Calculated properties

SOGGA run on MgCoMn2 [F-43m] (remark: not the ground state) finished: formation energy = 0.40 eV/atom
DFT (PBEsol) run on Ga3AlN2P2 [Pm] finished: median energy of the optical transitions = 4.934 eV